Calculated properties

Task: estimate the r2SCAN+rVV10 result for Cs2Pd3Bi3 [P-6m2] (no spin).
Answer: theoretical band gap E_g 0.00 eV

Q: What does DFT-r2SCAN give for the indium hafnium sulfide InHfS2 [#166]?
A: The volume is 24.0 A^3/atom.

Task: estimate the DFT-r2SCAN result for DyAl2Si2 [P-3m1].
Answer: maximum phonon frequency ω_max at the Gamma point (no NAC) 385 cm-1, lowest optical phonon frequency 153 cm-1 and rms vibrational wavenumber 258 cm-1

Q: What does DFT-PBEsol give for LaPdH3 [Pm-3m]?
A: The logarithmic average phonon frequency ω_log is 19.8 meV and the product λ⟨ω²⟩ of EPC constant and mean square phonon frequency is 833 meV².

Task: estimate the DFT-r2SCAN result for CaMgGe [Pnma].
Answer: magnetic moment 0.00 μB per atom

Q: What does an optimally tuned hybrid (PBE-based, with a spin-orbit correction) give for B1 rubidium fluoride?
A: The theoretical lowest direct band gap minus fundamental band gap from the optimally tuned hybrid is 0.14 eV.

Q: What does r2SCAN+rVV10 give for SbS2 [#12]?
A: The formation energy per atom is -0.23 eV/atom.

Task: estimate the DFT-r2SCAN result for BeSi2O5 [P2/c].
Answer: theoretical band gap E_g 6.42 eV